{"compound": "clean silicon (001) surface with a 2×1 reconstruction", "system": "reaction SiH2I2(g) → SiH2I* + I* (dissociative adsorption; the two halves go to neighbouring atoms of two dimers in one row) at whichever two nearby dimer atoms give the lowest path (bare Si and bare Si), 2.36 nm² surface cell", "method": "RPBE//r²SCAN+rVV10", "remark": "not checked against measurements", "adsorption energy before reaction (negative if bound) [eV]": 0.04, "reaction energy (from the separated reactants to the product, at the best site found) [eV]": -1.88}
{"compound": "α-cristobalite SiO2(101) with 4.9 single silanols per nm²", "system": "reaction O-H* + PO(OMe)3 → O-PO(OMe)2* + MeOH (first ligand exchange), 1.63 nm² cell", "method": "r²SCAN+rVV10", "remark": "not checked against measurements", "adsorption energy before reaction (negative if bound) [eV]": -1.17, "reaction energy (from the separated reactants to the separated products) [eV]": -0.64, "reaction energy (from the separated reactants to the separated products, at the best site found) [eV]": -0.72, "reaction energy (from the separated reactants to the adsorbed products, before desorption) [eV]": -1.10, "desorption energy of the gaseous product [eV]": 0.46}